DFT results

With r²SCAN, we obtain for the Cu_Mo substitutional defect at the (114) symmetric [1-10]-tilt grain boundary in C11b MoSi2 (one impurity atom per 0.81 nm²) (remark: not checked against measurements) a lowest segregation energy, referenced to a substitutional site in bulk MoSi2 (negative values favour segregation) of -1.88 eV.
Calculations on copper on Si sites in the tetragonal MoSi2(110) / Ti-terminated TiN(111) coincidence interface (one solute atom per 0.71 nm², with TiN strained 0.9% and 0.6% to fit a 4:9 surface-cell match at 0.1° rotation) with PBEsol (remark: not checked against measurements; an idealized interface, with no sites tried inside the TiN) yield a lowest segregation energy, referenced to a substitutional site in bulk MoSi2 (negative values favour segregation) of -0.31 eV.